rev-vdW-DF2//r2SCAN+rVV10 predicts that the reaction H2O(g) → O(surface) + H2(g) on O/H-Ge(111) (one H atop every surface Ge, 0.8 O per nm²) (cell area 1.25 nm²) (remark: r2SCAN+rVV10 missed its lab check on metals) has a coverage-averaged reaction energy, 0 → this coverage of -0.06 eV. rev-vdW-DF2//r2SCAN+rVV10 predicts that the reaction H(g) → H(surface) on H adsorbed on clean Ag(111), coverage 1.2 nm⁻² (cell area 0.86 nm²) (remark: r2SCAN+rVV10 missed its lab check) has a coverage-averaged reaction energy, 0 → this coverage of -2.21 eV. RPBE//r2SCAN+rVV10 predicts that the reaction F(g) → F(surface) on F-adsorbed Si(111) (θ = 7.8 F/nm², clean starting surface: 2×2 with adatoms and rest atoms) (cell area 1.53 nm²) (remark: r2SCAN+rVV10 missed its lab check on metals; a rebuilt layer, which a real surface needn't reach) has a coverage-averaged reaction energy, 0 → this coverage of -5.23 eV.